[r2SCAN+rVV10] chlorine-terminated Si(001)-2×1 surface, reaction H(g) + Cl* → HCl(g) (abstraction by a radical) at a surface Ge atom next to Ge, slab model with a 2.36 nm² lateral cell: zero-point vibrational contribution to the activation energy out of the adsorbed precursor state = -0.02 eV, ZPE(TS) − ZPE(separated reactants) = 0.02 eV, zero-point vibrational energy (ZPVE) correction to the adsorption energy of the reactant before it reacts = 0.03 eV, zero-point energy correction to the reaction energy from the separated reactants to the separated products = 0.14 eV
[r2SCAN+rVV10] Si(001)-(2×1), bare except at the reaction site, reaction PH* → P* + H* (decomposition of an adsorbed fragment; the group's H moves to a surface Si atom that is two bonds from its site) bridging the two atoms of one dimer (Si and Si), slab model with a 2.36 nm² lateral cell: ZPVE correction to the activation barrier = -0.09 eV
[r2SCAN+rVV10] amorphous SiO2 surface with an OH density of 4.1 nm⁻², etch step (*O)2Si(OH)2 + H2O(g) + H2O(g) → (*O)Si(OH)3 + *OH + H2O(g) (H2O breaking the Si-O back bond, with a second H2O as the proton's relay), Si site with initial Si–O bond lengths of 1.60, 1.63, 1.64 and 1.64 Å, cell area 1.45 nm² (remark: one patch of a glass that a learned potential made; one site of one small amorphous model; the surface is metastable, as it has a lower form): ZPE correction to Ea (from the adsorbed state) = 0.02 eV, ΔZPE of the transition state relative to the separated reactants = 0.19 eV, zero-point correction to the co-adsorption energy of both molecules before reaction = 0.16 eV